First-principles data

| formula | symmetry | method | result |
|---|---|---|---|
| NiScGaO4 (nickel scandium gallium oxide) | No. 74 | r²SCAN+U | rms displacement along one axis at 0 K (Ni) 0.039 Å; rms displacement along one axis at 0 K (Sc) 0.040 Å; rms displacement along one axis at 0 K (Ga) 0.035 Å; rms displacement along one axis at 0 K (O) 0.052 Å |
| hexagonal Dy(OH)3 | P63/m | r²SCAN | rms displacement along one axis at 0 K (Dy) 0.032 Å; rms displacement along one axis at 0 K (O) 0.061 Å; rms displacement along one axis at 0 K (H) 0.152 Å |
| VO(SeO3) | No. 14 | r²SCAN+U | rms displacement along one axis at 0 K (V) 0.040 Å; rms displacement along one axis at 0 K (Se) 0.038 Å; rms displacement along one axis at 0 K (O) 0.061 Å |
| Ba2YAlS5 (barium yttrium aluminum sulfide) | No. 36 | r²SCAN+rVV10 | rms displacement along one axis at 0 K (Ba) 0.040 Å; rms displacement along one axis at 0 K (Y) 0.040 Å; rms displacement along one axis at 0 K (Al) 0.053 Å; rms displacement along one axis at 0 K (S) 0.053 Å |
| La6Mg23P (lanthanum magnesium phosphide) | No. 225 | r²SCAN | rms displacement along one axis at 0 K (La) 0.040 Å; rms displacement along one axis at 0 K (Mg) 0.064 Å; rms displacement along one axis at 0 K (P) 0.054 Å |
| RbYTe2 | P63/mmc | r²SCAN+rVV10 | rms displacement along one axis at 0 K (Rb) 0.053 Å; rms displacement along one axis at 0 K (Y) 0.043 Å; rms displacement along one axis at 0 K (Te) 0.040 Å |
| Fe2InSnO6 (iron indium tin oxide) | No. 1 | r²SCAN+U | rms displacement along one axis at 0 K (Fe) 0.040 Å; rms displacement along one axis at 0 K (In) 0.033 Å; rms displacement along one axis at 0 K (Sn) 0.030 Å; rms displacement along one axis at 0 K (O) 0.054 Å |
| Gd2MoO6 | C2/c | r²SCAN | rms displacement along one axis at 0 K (Gd) 0.031 Å; rms displacement along one axis at 0 K (Mo) 0.033 Å; rms displacement along one axis at 0 K (O) 0.057 Å |
| TaO2 (tantalum oxide) | No. 88 | r²SCAN | rms displacement along one axis at 0 K (Ta) 0.027 Å; rms displacement along one axis at 0 K (O) 0.055 Å |
| NaFeMo2O8 | C2/c | r²SCAN+U | rms displacement along one axis at 0 K (Na) 0.074 Å; rms displacement along one axis at 0 K (Fe) 0.042 Å; rms displacement along one axis at 0 K (Mo) 0.037 Å; rms displacement along one axis at 0 K (O) 0.066 Å |
| BiMn2O5 | Pbam | r²SCAN+U | rms displacement along one axis at 0 K (Bi) 0.030 Å; rms displacement along one axis at 0 K (Mn) 0.036 Å; rms displacement along one axis at 0 K (O) 0.055 Å |
| MgHg3Te4 (magnesium mercury telluride) | No. 121 | r²SCAN+rVV10 | rms displacement along one axis at 0 K (Mg) 0.065 Å; rms displacement along one axis at 0 K (Hg) 0.050 Å; rms displacement along one axis at 0 K (Te) 0.044 Å |